Computed values

| crystal | symmetry | case | theory | remark | result | lab value |
|---|---|---|---|---|---|---|
| monoclinic ordered Hf0.75Ti0.25Se2 | C2/m | 2D sheet, 2-layer slab | PBE+D3(BJ) | - | energy of cleavage 0.5 J/m^2 | - |
| C15 ZrMo2 | Fd-3m | Mn substituting for Mo, 1 in 16 | DFT (PBE) | doubtful: it includes the strain energy of another functional's geometry | substitution energy E_sub 0.2 eV | - |
| cubic Co1 Mo1 Si1 | F-43m | (110)-oriented surface, 9.8 Å thin film | DFT (PBE) | - | maximum atom-resolved spin moment 0.011 μB | - |
| CoWP | Pnma | (001) surface, 13.5 Å film | DFT (PBE) | - | average nearest-neighbor distance 2.263 Å; distance between the top and bottom atomic planes of the slab 12.26 Å; minimum interatomic distance 2.167 Å | - |
| tetragonal Pd4 S1 | P-42_1c | - | DFT (PBE) | - | electronic DOS in a window of about ±0.4 eV centered on the Fermi energy 0.578 states/eV per atom | - |
| AlIn2GaTe4 | I222 | - | DFT (PBEsol) | - | V/N 28 Å³ per atom | - |
| trigonal C3 Nb1 Si2 | P3m1 | - | DFT (PBEsol) | - | min. optical phonon freq. at Γ (imag. as negative) 73.56 cm^-1 | - |
| monoclinic ordered W0.375Mo0.625N | Cm | - | DFT (PBE) | - | electronic DOS in a window of about ±0.4 eV centered on the Fermi energy 0.402 states/eV per atom | - |
| fluorite-type CoSi2 | Fm-3m | - | optB86b-vdW | doubtful: it includes the strain energy of another functional's geometry | heat of formation -0.5 eV/atom | formation enthalpy -24.6 kcal/mol (298 K) |
| rhombohedral Al1 As1 In1 Sb1 | R3m | (11-20)-oriented surface, 6.5 Å thin film | HSEsol | - | calculated minimum direct band gap 0.936 eV | - |
| Si2CGe | R3m | neutral Ge-on-C antisite (site 1 of 2), 32-atom cell | DFT (PBEsol) | - | electronic DOS in a window of about ±0.4 eV centered on the Fermi energy 0.205 states/eV per atom | - |
| trigonal Pb3 S2 Se1 | P-3m1 | (10-10)-oriented surface, 14.6 Å thin film | SevenNet-0 (machine-learned potential) | - | surface formation energy 0.3 J/m^2 | - |
| tetragonal ordered Hf0.5Ti0.5O2 | P-42_1m | (100)-oriented surface, 4.7 Å thin film | DFT-LDA | - | conduction band minimum below the vacuum level 4.5 eV | - |
| rhombohedral Cd1 Mn1 S2 | R3m | - | HSE06 hybrid DFT | not the ground state | calculated band gap Eg 1.9 eV | Mn0.5Cd0.5S (alloy): optical gap 2.24 eV (powder, direct-gap plot, (αhν)^2, diffuse reflectance Tauc plot) |
| rutile GeO2 | P4_2/mnm | (100)-oriented surface, 6.7 Å thin film | DFT (PBE) | - | average nearest-neighbor distance 1.864 Å; distance between the top and bottom atomic planes of the slab 6.419 Å; minimum interatomic distance 1.836 Å | - |
| cubic Ag1 Cd1 Li2 | F-43m | - | DFT (PBEsol) | - | lattice parameter a 6.463 Å; calculated density 5.761 g/cm³; average nearest-neighbor distance 2.799 Å; minimum interatomic distance 2.799 Å | - |
| hexagonal Al5 Mo1 | P6_322 | (10-10)-oriented surface, 4.2 Å thin film | r2SCAN meta-GGA | - | electronic DOS in a window of about ±0.2 eV centered on the Fermi energy 0.633 states/eV per atom | - |
| YSc3AlN5 | R3m | neutral Sc vacancy (site 2 of 3), 30-atom cell, from the pure elements | SevenNet-0+D3(BJ) (machine-learned potential) | - | formation energy E_f 8.3 eV | - |
| B6P5N | P31m | - | DFT (PBE) | - | hole eff. mass (directional harmonic avg.) 0.393 m_0; G_VRH 175.3 GPa; E_Hill 397.8 GPa; maximum zone-centre vibrational frequency of the computational cell 850.1 cm^-1; energy of mixing ΔE_mix (reference states: BN and BP, both in space group P63mc) 171.2 meV atom⁻¹; Voigt-Reuss-Hill Poisson ratio ν_VRH 0.135 | - |
| ScInO3 | R32 | neutral Sc vacancy, 40-atom cell, from the pure elements | MACE-MPA-0 (machine-learned potential) | - | formation energy E_f 12.4 eV | - |
| rhombohedral Li2 N8 Pt3 S1 | R-3m | - | r2SCAN meta-GGA | - | heat of formation 0.7 eV/atom | - |
| rhombohedral Al4 As1 Ga1 P4 | R3m | (11-20)-oriented surface, 5.8 Å thin film | DFT (PBEsol) | - | VBM depth below vacuum 5.5 eV | - |
| O2 Zr1 | - | (010) slab, ~8 Å thick, outermost Zr replaced by Sn | HSE06@PBE | - | calculated band gap Eg 3.3 eV | - |
| rhombohedral ordered HgSe0.5Te0.5 | R3m | (11-20)-oriented surface, 9.0 Å thin film | DFT (PBEsol) | - | average nearest-neighbor distance 2.652 Å; distance between the top and bottom atomic planes of the slab 7.505 Å; minimum interatomic distance 2.605 Å | - |